According to PBE, hexagonal Nb3CN2 (P-6m2) has a C33 of 759.8 GPa, a C44 of 156.1 GPa, a Poisson's ratio from the Hill-averaged bulk and shear moduli of 0.245, an aggregate compressional wave velocity VP of 8.250 km/s, a transverse elastic wave velocity in the polycrystal of 4.795 km/s and an elastic-constant Debye temperature TD of 709.3 K.
According to PBEsol, hexagonal ZrMoN2 (P-6m2) has a C33 of 439.7 GPa, a C44 of 147.4 GPa and a Poisson's ratio from the Hill-averaged bulk and shear moduli of 0.304.
According to PBE, tetragonal CoPdGeSi (P4mm) has a C33 of 220.2 GPa, a C44 of 84.60 GPa and a Poisson's ratio from the Hill-averaged bulk and shear moduli of 0.374.
According to PBE+D3(BJ), HfZrS3Te (P3m1) has a C33 of 46.03 GPa, a C44 of 12.80 GPa and a Poisson's ratio from the Hill-averaged bulk and shear moduli of 0.223.